With r²SCAN, we obtain for the MnO(213) surface (I-4m2, #119) (remark: may be polar) a surface energy of 1.2 J m⁻².

With r²SCAN, we obtain for the MgMo3B8(111) surface (C2/m, #12) a surface energy of 1.8 J m⁻².

Calculations on the LiB4N4(201) surface (C2/m, #12) with r2SCAN+rVV10 yield a surface energy of 0.3 J m⁻².

Calculations on the AcAu2(10-12) surface (P6/mmm, #191) with r2SCAN+rVV10 yield a surface energy of 1.1 J m⁻².

With r²SCAN, we obtain for the ordered Ga0.5Al0.5SiCN(001) surface (Pm, #6) a surface energy of 2.0 J m⁻².

Calculations on the Ru2Al2Si(107) surface (I4/mmm, #139) with r²SCAN yield a surface energy of 1.8 J m⁻².

With r²SCAN, we obtain for the (10-1) surface of Ga(OH)2F (P21/c) a surface energy of 0.7 J m⁻².

With r2SCAN+U+rVV10, we obtain for the TiF4(-111) surface (P1, #1) a surface energy of 0.2 J m⁻².

Calculations on the Y2AcSeS3(131) surface (Cmcm, #63) with r²SCAN yield a surface energy of 0.7 J m⁻².

Calculations on the (110) surface of Cu2HgSiTe3Se (Cm) with r2SCAN+rVV10 yield a surface energy of 0.5 J m⁻².

With r²SCAN, we obtain for the (001) surface of MnHf2O5 (Cmcm) a surface energy of 1.0 J m⁻².

With r2SCAN+rVV10, we obtain for the Be3TeSe2(116) surface (I-4m2, #119) a surface energy of 0.6 J m⁻².

Calculations on the (425) surface of Mg5InAl9Te20 (P1) with r2SCAN+rVV10 yield a surface energy of 0.6 J m⁻².

Calculations on the MgNiIr4Zn2(001) surface (Pmn21, #31) (treated as non-magnetic) with r²SCAN yield a surface energy of 1.8 J m⁻².

With r2SCAN+rVV10, we obtain for the Hf3Te4(10-10) surface (P63/m, #176) a surface energy of 0.7 J m⁻².

With r²SCAN, we obtain for the Y3InN(211) surface (Pm-3m, #221) a surface energy of 1.4 J m⁻².